Hf2Pt2InSb (I-42d) was studied in r2SCAN+rVV10, where its cell volume per atom equals 21 A^3/atom. Within r2SCAN+rVV10 with the gap of G₀W₀@r2SCAN, with independent particles, orthorhombic ZrLa2S5 (Pnma) (gap: G0W0) is found to have a largest principal static electronic refractive index n(0) of 2.81 and a single-oscillator energy E0 of 5.5 eV. tetragonal ScGeTaN4 (P4_1) was studied in r2SCAN, where its magnetic moment per atom equals 0.0 μ_B/atom. Within r2SCAN, TeO2 (P-421m) is found to have a computed bandgap energy of 3.4 eV. When TeO2 (α, P41212) is measured, the optical gap is 3.75 eV. Within r2SCAN, the (11-23) surface of SiC (R-3m) is found to have an E_surf of 3.1 J/m². When SiC (hexagonal, P63mc) is measured, the mean surface energy is 3 J/m². CaHgO2 (R-3m) was studied in r2SCANh, where its cell volume per atom equals 17 A^3/atom. Within r2SCAN, orthorhombic TcPaGe (Pnma) is found to have a cell volume per atom of 19 A^3/atom. tetragonal potassium yttrium tetrafluoride (KYF4) (P4/mmm) was studied in r2SCAN, where its density equals 3.73 g/cm3, its energy relative to competing phases equals 23 meV/atom and its atomization energy per atom equals 5.41 eV/atom. Experiment gives KYF4 (trigonal, P31) a density of 3.49 g/cm³ (300 K).